First-principles data

| crystal | symmetry | case | functional | remark | surface energy [J m-2] |
|---|---|---|---|---|---|
| Ta3VW4(110) surface | P4/mmm, no. 123 | film 11.2 angstroms in thickness | DFT-PBEsol | - | 3.1 |
| CaPdAuGa2 | P4/nmm | (100) surface, 8.4 Å film | DFT-HSE06 | doubtful: it includes the strain energy of another functional's geometry | 1.0 |
| Zr5C4(10-11) surface | R-3m, no. 166 | film 8.6 angstroms in thickness | DFT-PBEsol | - | 3.3 |
| Ni5SnAs2(001) surface | Immm, no. 71 | film 16.7 angstroms in thickness | MS-PBEl | doubtful: it includes the strain energy of another functional's geometry | 1.2 |
| Sc4PdGa3(110) surface | P4/mmm, no. 123 | film 9.4 angstroms in thickness | HSE12 | doubtful: it includes the strain energy of another functional's geometry | 1.3 |
| CoNi3 | Imm2 | (100) surface, 3.7 Å film | DFT (LDA) | doubtful: it includes the strain energy of another functional's geometry | 3.5 |
| TiNi4P2(001) surface | P4_2/mnm, no. 136 | film 5.3 angstroms in thickness | DFT-r2SCAN | - | 2.1 |
| BaIn2Ir4Sn4 | I-42m | (100) surface, 10.6 Å film | DFT-HSE06 | doubtful: it includes the strain energy of another functional's geometry | 1.8 |